{"formula": "Ti2Pd2InBi", "sg": "I-42d", "xc": "GGA-PBEsol", "elastic stiffness coefficient c13 [GPa]": 97.31, "elastic stiffness coefficient c33 [GPa]": 165.0, "elastic stiffness coefficient c44 [GPa]": 49.57, "Poisson's ratio (Hill)": 0.341, "aggregate compressional wave velocity V_P [km/s]": 4.497, "polycrystalline transverse sound velocity [km/s]": 2.208}
{"formula": "GdNiO3", "sg": "R-3c", "xc": "r²SCAN", "elastic stiffness coefficient c13 [GPa]": 131.7, "elastic stiffness coefficient c33 [GPa]": 297.4, "elastic stiffness coefficient c44 [GPa]": 94.09, "largest local spin magnetic moment μ_spin [μ_B]": 6.925, "Poisson's ratio (Hill)": 0.320}
{"formula": "Fe2Co2Ni", "sg": "R3m", "xc": "GGA-PBEsol", "elastic stiffness coefficient c13 [GPa]": 115.7, "elastic stiffness coefficient c33 [GPa]": 405.8, "elastic stiffness coefficient c44 [GPa]": 62.95, "largest local spin magnetic moment μ_spin [μ_B]": 2.430, "Poisson's ratio (Hill)": 0.340, "aggregate compressional wave velocity V_P [km/s]": 5.718}
{"formula": "Sr3Al2MoO9", "sg": "P-3m1", "xc": "GGA-PBEsol", "elastic stiffness coefficient c13 [GPa]": 84.11, "elastic stiffness coefficient c33 [GPa]": 340.3, "elastic stiffness coefficient c44 [GPa]": 95.55, "Poisson's ratio (Hill)": 0.242}
{"formula": "LaYBi2", "sg": "R-3m", "xc": "DFT-LDA", "elastic stiffness coefficient c13 [GPa]": 47.60, "elastic stiffness coefficient c33 [GPa]": 87.17, "elastic stiffness coefficient c44 [GPa]": 51.22, "Poisson's ratio (Hill)": 0.269, "aggregate compressional wave velocity V_P [km/s]": 3.534, "polycrystalline transverse sound velocity [km/s]": 1.986}
{"formula": "Co3Pt4Cu", "sg": "P4/mmm", "xc": "GGA-PBEsol", "elastic stiffness coefficient c13 [GPa]": 189.1, "elastic stiffness coefficient c33 [GPa]": 322.9, "elastic stiffness coefficient c44 [GPa]": 134.1, "largest local spin magnetic moment μ_spin [μ_B]": 1.919, "Poisson's ratio (Hill)": 0.302, "aggregate compressional wave velocity V_P [km/s]": 4.916}
{"formula": "TiPd2Zn3", "sg": "P4mm", "xc": "GGA-PBEsol", "elastic stiffness coefficient c13 [GPa]": 121.9, "elastic stiffness coefficient c33 [GPa]": 194.5, "elastic stiffness coefficient c44 [GPa]": 70.43, "largest local spin magnetic moment μ_spin [μ_B]": 0.363, "Poisson's ratio (Hill)": 0.392}
{"formula": "Fe4GaAl5", "sg": "P4/mmm", "xc": "GGA-PBEsol", "elastic stiffness coefficient c13 [GPa]": 118.2, "elastic stiffness coefficient c33 [GPa]": 169.4, "elastic stiffness coefficient c44 [GPa]": 119.2, "largest local spin magnetic moment μ_spin [μ_B]": 0.677, "Poisson's ratio (Hill)": 0.260, "aggregate compressional wave velocity V_P [km/s]": 6.768}